Calculated properties

r2SCAN+D4 predicts that β-silver iodate (orbitals: Ag I O) has an O p contribution to the monolayer conduction band minimum of 19 %.